DFT results

pristine Pt(111), ordered monolayer of the phosphonic acid C12H24F3O3P (R-PO(OH)2 → RPO3H* + ½ H2, R = 12,12,12-trifluorododecyl) / r²SCAN+rVV10 on rev-vdW-DF2 geometries (remark: not checked against measurements; a small difference, which magnifies errors) / incremental reaction energy per added molecule (3.75 → 4.28 nm⁻², negative if exothermic): -1.9 eV
bare Cu(110), ordered monolayer of the thiol C6H6S (R-SH → RS* + ½ H2, R = phenyl) / rev-vdW-DF2 (remark: not checked against measurements; without the metal adatoms that real thiolates bind; a thicker slab binds a little more weakly; a small difference, which magnifies errors; at one density or more, a ring has leant over, and binds through its carbons) / incremental reaction energy per added molecule (3.19 → 3.72 nm⁻², negative if exothermic): -1.2 eV
clean rutile TiO2(110), ordered monolayer of the phosphonic acid C12H11O3P (R-PO(OH)2 → RPO3H* + H*, R = biphenyl-4-yl, H* on a surface anion) / optB88-vdW on rev-vdW-DF2 geometries (remark: not checked against measurements; sensitive to the slab's thickness; a small difference, which magnifies errors; at one density or more, protons moved, so the layer isn't quite the equation's product) / incremental reaction energy per added molecule (2.61 → 3.49 nm⁻², negative if exothermic): -3.0 eV
bare GaN(10-10), ordered monolayer of the phosphonic acid C2H7O3P (R-PO(OH)2 → RPO3H* + H*, R = ethyl, H* on a surface anion) / r²SCAN+rVV10 on rev-vdW-DF2 geometries (remark: not checked against measurements; a small difference, which magnifies errors; at one density or more, protons moved, so the layer isn't quite the equation's product) / incremental reaction energy per added molecule (2.43 → 3.04 nm⁻², negative if exothermic): -6.3 eV / incremental reaction energy per added molecule (3.04 → 4.06 nm⁻², negative if exothermic): -1.8 eV